LaCrO4Cl [No. 12] by r2SCAN → volume 18 Å³/atom
KNiU2S4 [No. 63] by r2SCAN → volume 23 Å³/atom
Ni3Rh4 [No. 71] by r2SCAN → volume 13 Å³/atom
CsAg(BF4)2 [No. 148] by r2SCAN → volume 16 Å³/atom